Calculations on the (100) surface of YAu2Al2 [I4/mmm] (10.2 Å film) with HSE06 yield a theoretical band gap of 0.0 eV.
With HSE06, we obtain for a neutral Si monovacancy in WTiSi [No. 62] (24-atom cell, from the pure elements) (remark: doubtful: it includes the strain energy of another functional's geometry) a formation energy E_f of 4.0 eV.
With r²SCAN, we obtain for a (010)-cut slab of Rh3ScY2 (about 14 Å thick ({110} on the underlying cubic axes), with Ir for the outermost Rh) a work function φ of 3.4 eV.
With r²SCAN, we obtain for a neutral Y monovacancy (14-fold site) in SnNi2Y5 [No. 69] (32-atom cell, from the pure elements) a formation energy E_f of 1.3 eV.